Simulation summary

r2SCAN on r2SCAN+rVV10 geometries run on a-Al₂O₃ with OH coverage of 7.2 nm⁻², C atom (bonded to H and 2 C; C-C 1.38 to 1.43 Å; one of 4 alike) of adsorbed MgCp2 (with a ligand detached from its metal), coverage 0.90 per nm² (remark: one small patch, and a learned potential made the glass; the surface is metastable, as it has a lower form; partly dissociated, with a bond stretched by over 18%; a bond of the surface opens) finished: ground-state QTAIM charge of C = -0.11 e, final-state Bader charge of C, including the core-hole charge = -1.25 e, screening electrons gained by the adsorbate with the core hole (Bader count, which overstates charge transfer) = 0.13, initial-state C 1s CLS range over like atoms (max − min) = 0.20 eV
r2SCAN on r2SCAN+rVV10 geometries run on bare Al(111), C atom (in CH3Al; bonded to 3 H and Al) of the adsorbed product of the step AlMe2* → AlMe* + Me* (earlier: AlMe3 monomer dissociates at its bond to Me), coverage 0.91 per nm² (remark: the product may have lower forms) finished: ground-state QTAIM charge of C = -0.79 e, final-state Bader charge of C, including the core-hole charge = -1.36 e, screening electrons gained by the adsorbate with the core hole (Bader count, which overstates charge transfer) = 1.20